Simulation summary

- BeHgZn2S4 (R3m, rhombohedral), +1.5% [1-100] uniaxial strain, lateral dimensions fixed: DFT (r2SCAN) mean nearest-neighbour (NN) spacing 2.272 Å, d_min(S–first shell) 2.082 Å, longest S–neighbour distance in the first coordination sphere 2.532 Å
- Ag4CuAl5 (P4/mmm, tetragonal), keeping the Ru4CuAl5 lattice: DFT (r2SCAN) mean nearest-neighbour (NN) spacing 2.567 Å, Ag-site bond distance averaged over the first neighbor shell 2.706 Å
- La3CuSnSe7 (P6_3, hexagonal), -4.5% [11-20] uniaxial strain, lateral dimensions fixed: DFT (r2SCAN) mean nearest-neighbour (NN) spacing 2.562 Å, d_min(Sn–first shell) 2.485 Å, longest Sn–neighbour distance in the first coordination sphere 2.542 Å
- Ga3AlP2Sb2 (R3m, rhombohedral), keeping the Ga3AlAs2Sb2 lattice: DFT (r2SCAN) mean nearest-neighbour (NN) spacing 2.497 Å, average nearest-neighbor distance at the 4-coordinate P site 2.493 Å
- Co2Ir (P-6m2, hexagonal), keeping the Ru2Ir lattice: DFT (PBEsol) mean nearest-neighbour (NN) spacing 2.632 Å, average nearest-neighbor distance at the 12-coordinate Co site 2.668 Å
- Zr2SnS2Se4 (P3m1, trigonal), keeping the Zr2TiS2Se4 lattice: r²SCAN+D3(BJ) mean nearest-neighbour (NN) spacing 2.619 Å, average nearest-neighbor distance at the 6-coordinate Sn site 2.619 Å
- Y2Cl2I3Br (P1, triclinic), keeping the Sc2Cl2I3Br lattice: r²SCAN+D3(BJ) mean nearest-neighbour (NN) spacing 2.772 Å, average nearest-neighbor distance at the 6-coordinate Y site 2.828 Å
- MgH4O2Br2 (C2/m, monoclinic), keeping the MgH4O2I2 lattice: DFT (r2SCAN) mean nearest-neighbour (NN) spacing 1.476 Å, average nearest-neighbor distance at the 2-coordinate Br site 2.711 Å
- NiCuIn4 (P4/mmm, tetragonal), keeping the NiAgIn4 lattice: DFT (r2SCAN) mean nearest-neighbour (NN) spacing 2.738 Å, average nearest-neighbor distance at the 8-coordinate Cu site 2.797 Å
- Zr2N (P-31m, trigonal), keeping the Zr2O lattice: DFT (r2SCAN) mean nearest-neighbour (NN) spacing 2.275 Å, average nearest-neighbor distance at the 6-coordinate N site 2.279 Å
- CaZn3SeTe3 (R3m, rhombohedral), +1.6% biaxial strain parallel to (0001), zero out-of-plane strain: DFT (r2SCAN) mean nearest-neighbour (NN) spacing 2.640 Å, d_min(Zn–first shell) 2.478 Å, longest Zn–neighbour distance in the first coordination sphere 2.715 Å
- HgSnSTe (C2/m), on the lattice of PbSnSTe: DFT (r2SCAN) mean nearest-neighbour (NN) spacing 2.814 Å, average nearest-neighbor distance at the 6-coordinate Hg site 3.182 Å
- Mg3Hg2Se5 (R3m, rhombohedral), keeping the Cd3Hg2Se5 lattice: DFT (r2SCAN) mean nearest-neighbour (NN) spacing 2.648 Å, average nearest-neighbor distance at the 4-coordinate Mg site 2.639 Å
- ScGaAlN3 (I4mm, tetragonal), +4.5% biaxial strain parallel to (110), zero out-of-plane strain: hybrid DFT (HSE06) mean nearest-neighbour (NN) spacing 2.063 Å, d_min(Sc–first shell) 2.160 Å, longest Sc–neighbour distance in the first coordination sphere 2.319 Å
- D022 TaPd3 (I4/mmm), +3.6% uniaxial strain along [100], other dimensions held: DFT (r2SCAN) mean nearest-neighbour (NN) spacing 2.787 Å, d_min(Ta–first shell) 2.782 Å, longest Ta–neighbour distance in the first coordination sphere 2.852 Å
- AgCuAl2 (I4/mmm, tetragonal), keeping the AgCuZn2 lattice: DFT (r2SCAN) mean nearest-neighbour (NN) spacing 2.675 Å, average nearest-neighbor distance at the 12-coordinate Al site 2.712 Å
- cubic perovskite BaMoO3 (Pm-3m), +3.6% biaxial strain in the (001) plane, other dimensions held: DFT (r2SCAN) mean nearest-neighbour (NN) spacing 2.226 Å, d_min(O–first shell) 2.019 Å, longest O–neighbour distance in the first coordination sphere 2.092 Å
- Sr2Nb2O7 (C2/m), on the lattice of Ca2Nb2O7: DFT (PBEsol) mean nearest-neighbour (NN) spacing 1.923 Å, average nearest-neighbor distance at the 6-coordinate Sr site 2.372 Å
- B2 RuAl (Pm-3m, cubic), -4.5% [111] uniaxial strain, lateral dimensions fixed: DFT (r2SCAN) mean nearest-neighbour (NN) spacing 2.466 Å, d_min(Al–first shell) 2.466 Å, longest Al–neighbour distance in the first coordination sphere 2.570 Å
- SrMg2P2O8 (R-3, rhombohedral), keeping the BaMg2P2O8 lattice: DFT (r2SCAN) mean nearest-neighbour (NN) spacing 1.725 Å, average nearest-neighbor distance at the 12-coordinate Sr site 2.999 Å
- h-BN, under +3% shear between [1-100] and [0001]: r²SCAN+rVV10 mean nearest-neighbour (NN) spacing 1.444 Å, d_min(B–first shell) 1.444 Å, longest B–neighbour distance in the first coordination sphere 1.444 Å
- Ge3Si5 (P-4m2), +3.6% biaxial strain in the (110) plane, other dimensions held: DFT (PBEsol) mean nearest-neighbour (NN) spacing 2.439 Å, d_min(Si–first shell) 2.419 Å, longest Si–neighbour distance in the first coordination sphere 2.455 Å
- MgPb3Sn2Se6 (P3m1), +1.8% shear strain between [11-20] and [1-100]: DFT (r2SCAN) mean nearest-neighbour (NN) spacing 2.961 Å, d_min(Mg–first shell) 2.801 Å, longest Mg–neighbour distance in the first coordination sphere 2.886 Å
- In3GaSe2S2 (R3m, rhombohedral), +2% biaxial strain parallel to (0001), zero out-of-plane strain: r²SCAN+D3(BJ) mean nearest-neighbour (NN) spacing 2.559 Å, d_min(S–first shell) 2.543 Å, longest S–neighbour distance in the first coordination sphere 2.546 Å
- BaPdCdGa (R3m, rhombohedral), +2% [0001] uniaxial strain, lateral dimensions fixed: DFT (r2SCAN) mean nearest-neighbour (NN) spacing 2.891 Å, d_min(Cd–first shell) 2.827 Å, longest Cd–neighbour distance in the first coordination sphere 2.835 Å
- InGa4AlNAs5 (Cm, monoclinic), keeping the InGa4AlNP5 lattice: DFT (r2SCAN) mean nearest-neighbour (NN) spacing 2.235 Å, average nearest-neighbor distance at the 4-coordinate As site 2.385 Å
- orthorhombic Bi2SiO5 (Cmc2_1, orthorhombic), under +1.2% shear between [001] and [010]: DFT (r2SCAN) mean nearest-neighbour (NN) spacing 1.892 Å, d_min(Bi–first shell) 2.161 Å, longest Bi–neighbour distance in the first coordination sphere 2.576 Å
- AuCu5 (P-62m), on the lattice of AuZn5: DFT (r2SCAN) mean nearest-neighbour (NN) spacing 2.695 Å, average nearest-neighbor distance at the 12-coordinate Cu site 2.733 Å
- W2Cr3Fe (Amm2, orthorhombic), keeping the W2Cr3Mo lattice: DFT (r2SCAN) (remark: doubtful) mean nearest-neighbour (NN) spacing 2.583 Å, average nearest-neighbor distance at the 14-coordinate Fe site 2.781 Å
- Ga4P2AsSb (Pmm2), on the lattice of Al4P2AsSb: DFT (PBEsol) mean nearest-neighbour (NN) spacing 2.434 Å, average nearest-neighbor distance at the 4-coordinate Ga site 2.467 Å
- VCu (Cmmm, orthorhombic), keeping the VIr lattice: DFT (r2SCAN) mean nearest-neighbour (NN) spacing 2.449 Å, average nearest-neighbor distance at the 13-coordinate Cu site 2.729 Å
- AuAsS2 (Cm, monoclinic), keeping the AuPS2 lattice: r²SCAN+D3(BJ) mean nearest-neighbour (NN) spacing 2.203 Å, average nearest-neighbor distance at the 4-coordinate As site 2.293 Å